Q: What does WC give for Mg₂CdZnTe₄ (space group Pmm2)?
A: The effective mass of electrons is 0.13 m_e.

Task: estimate the M06-SX result for Sr2BN2H (space group R-3m) (on the lattice of Ba2BN2H).
Answer: calculated E_g^dir 3.859 eV

Q: What does PBEsol give for Hf₂IrCu (space group Fm3̄m)?
A: The cell volume per atom is 16.8 Å³/atom.

Q: What does r2SCAN give for VZn₅ (space group P2/m) (same cell size and shape as ZrZn₅)?
A: The lowest zone-center optical phonon frequency (negative if imaginary) is 91.78 1/cm.

Task: estimate the PBEsol result for Rb₃TlCl₄ (space group I4/mmm) (+1.5% (100) biaxial strain).
Answer: calculated E_g^dir 3.724 eV

Q: What does HSE06 give for Zr₃Ti₃Ge₂As (space group P6̄2m)?
A: The ΔH_f is -0.97 eV per atom.

Q: What does HSE06 give for Cs2KMoBr3F3 (space group Fmm2)?
A: The ΔH_f is -2.14 eV per atom.

Q: What does r2SCAN give for Ba₃PbTa₂O₉ (space group P3̄m1)?
A: The effective mass of electrons is 1.53 m_e.

Task: estimate the PBEsol result for FrBe₂BO₃F₂ (space group R32) (+1% (0001) biaxial strain) (remark: without LO-TO splitting).
Answer: highest optical phonon frequency at Γ 1258 1/cm

Q: What does PET-MAD-S 1.6 (machine-learned potential) give for IrPt₄Al₅ (space group P4/m)?
A: The elastic stiffness constant C11 is 154.6 GPa, the elastic stiffness constant C12 is 188.8 GPa, the elastic stiffness constant C13 is 143.7 GPa, the elastic stiffness constant C33 is 285.3 GPa and the elastic stiffness constant C44 is 96.61 GPa.

Task: estimate the r2SCAN result for CaCo₂Si₂ (space group I4/mmm) (+1.2% (001) biaxial strain).
Answer: cell volume per atom 15.0 Å³/atom

Q: What does r²SCAN+rVV10 give for Mg₃Zn₂HgS₆ (space group P3m1)?
A: The harmonic mean of the directional hole effective masses is 0.566 m_e.